With optB88-vdW, we obtain for trigonal HfTaNbC₃ in P3m1, No. 156 a N(E) within ~0.4 eV of E_F of 0.290 states/eV per atom.
With PBE+D3(BJ), we obtain for trigonal ordered NbSe₁.₅Te₀.₅ in P3̄m1, No. 164 (P3̄m1 ordering, 20% unlike pairs) an E_form of -0.76 eV atom⁻¹.
Calculations on monoclinic ordered Sn₀.₂₅Ge₀.₂₅Si₀.₅O₂ in C2, No. 5 (+0.8% uniaxial deformation along [100]) with r²SCAN+rVV10 yield a calculated bandgap energy of 3.99 eV.
With GFN1-xTB (tight binding), we obtain for hexagonal BN in P6̄m2, No. 187 ((0001)-plane biaxial strain: +1%) a strain energy per atom of 6.032 meV per atom and a mean biaxial stress (tension positive) of 10.21 GPa.